DFT results

Formula, Theory, Remark, Result
Pb(111) on NaCl(001) (rock salt structure), r2SCAN+rVV10, this method failed a lab check: a work of adhesion's change between two substrates, work of interfacial separation per unit area 0.24 J/m2; metal–substrate work of adhesion Wa (not exceeding 2σ_metal) 0.24 J/m2; contact angle θ 119 degrees
MoSi-terminated Mo5Si3(110)–NiAl(110) interface, r2SCAN+rVV10, -, work of interfacial separation per unit area 3.59 J/m2; metal–substrate work of adhesion Wa (not exceeding 2σ_metal) 3.59 J/m2; contact angle θ 37 degrees; film–substrate separation 1.86 Å
NaCl-type LaBi(100) deposited on tetragonal Ga2AsP(100) [zincblende (110)], r2SCAN+rVV10, this method failed a lab check: work of separation, interface separation energy 0.72 J/m2
tetragonal AlInP2(100) [zincblende (110)] deposited on monoclinic As2Te3(201), r2SCAN+rVV10, -, interface separation energy 0.29 J/m2; minimum interfacial distance 2.47 Å; interface dipole (ID) 0.49 eV
rhombohedral InSe(0001) deposited on orthorhombic GeS(001), r2SCAN+rVV10, -, interface separation energy 0.20 J/m2; minimum interfacial distance 3.31 Å; interface dipole (ID) 0.00 eV
cubic MgSe2(110) deposited on cubic ZnS(110), r2SCAN+rVV10, -, interface separation energy 0.63 J/m2; minimum interfacial distance 2.41 Å; interface dipole (ID) -0.10 eV
hexagonal TaB2(10-11) deposited on cubic VN(100), r2SCAN+rVV10, -, interface separation energy 1.87 J/m2; minimum interfacial distance 2.13 Å; CPD 0.78 eV
tetragonal InGaAs2(100) [zincblende (110)] deposited on cubic TiCoSb(110), r2SCAN+rVV10, -, interface separation energy 2.37 J/m2; minimum interfacial distance 2.32 Å; interface dipole (ID) 0.19 eV
SnO2(110)–Pd(111) interface, r2SCAN+rVV10, this method failed a lab check: a work of adhesion's change between two substrates, work of interfacial separation per unit area 1.66 J/m2; metal–substrate work of adhesion Wa (not exceeding 2σ_metal) 1.66 J/m2; contact angle θ 97 degrees
I41/amd TiO2(101) on Fm-3m GeTe(110), r2SCAN+rVV10, -, interface separation energy 0.31 J/m2; minimum interfacial distance 2.69 Å; interface dipole (ID) 0.34 eV
cubic ZrRh3(100) deposited on chalcopyrite AgInTe2(001), r2SCAN+rVV10, this method failed a lab check: work of separation, interface separation energy 2.70 J/m2
hexagonal Re(10-10) deposited on tetragonal Ni3P(100), r2SCAN+rVV10, -, interface separation energy 4.58 J/m2; minimum interfacial distance 2.27 Å; CPD 0.02 eV
Pm-3n Nb3Pt(110) on F-43m ZnS(110), r2SCAN+rVV10, this method failed a lab check: work of separation, interface separation energy 2.26 J/m2
cubic ScSb(100) deposited on hexagonal Ru(10-10), r2SCAN+rVV10, -, interface separation energy 3.08 J/m2; minimum interfacial distance 2.54 Å; CPD -0.57 eV
orthorhombic MoO3(100) deposited on orthorhombic Sr3P4(010), r2SCAN+rVV10, -, interface separation energy 1.13 J/m2; minimum interfacial distance 2.40 Å; interface dipole (ID) 3.61 eV
Im-3m Nb(110) on P-6c2 BaTiSi3O9(0001), r2SCAN+rVV10, this method failed a lab check: work of separation, interface separation energy 2.25 J/m2